1. amorphous InGaZnO4 of low density (4.75 g/cm³), O atom (bonded to 1 Ga and 2 Zn; 3.28 Å from the defect) at an O vacancy holding one H (charge -1; as H on metal; the missing O was bonded to 2 In and 1 Ga; nearest metals Ga at 1.8 Å, In at 2.2 Å, Zn at 2.7 Å, Ga at 3.0 Å and In at 3.2 Å): DFT-r2SCAN (remark: such values missed their lab check; a learned potential made the glass; it may ionize in a larger cell; metals trap two of the electrons, and in HSE06 such forms are almost never as stable as charge +1; the sign means little, as η is near 1) ¹⁷O quadrupolar coupling constant C_Q -4.66 MHz, quadrupolar asymmetry 0.93